{"compound": "TaTe4I", "space_group": "P-1, #2", "method": "rev-vdW-DF2", "formation energy per atom [eV per atom]": -0.34}
{"compound": "ordered Hf0.8Zr0.2Fe", "space_group": "P4/mmm, #123", "method": "HSE06", "remark": "doubtful: it includes the strain energy of another functional's geometry", "formation energy per atom [eV per atom]": 0.09}
{"compound": "Ga2Si2O7", "space_group": "C2/m, #12", "method": "r2SCAN+D4", "formation energy per atom [eV per atom]": -2.58}
{"compound": "BaScAgS2Se", "space_group": "Cmcm", "method": "MS-B86bl", "remark": "doubtful: it includes the strain energy of another functional's geometry", "formation energy per atom [eV per atom]": -1.49}
{"compound": "Cu6AuSn", "space_group": "P-6m2, #187", "method": "mBEEF", "remark": "doubtful: it includes the strain energy of another functional's geometry", "formation energy per atom [eV per atom]": -0.05}
{"compound": "TlCdAsBr6", "space_group": "P312", "method": "HSE06", "formation energy per atom [eV per atom]": -0.78}
{"compound": "ZrTaSi2C4", "space_group": "P1, #1", "method": "r²SCAN", "formation energy per atom [eV per atom]": -0.14}
{"compound": "Hf8C3As2N3", "space_group": "P-3m1, #164", "method": "BEEF-vdW", "remark": "doubtful: it includes the strain energy of another functional's geometry", "formation energy per atom [eV per atom]": -1.20}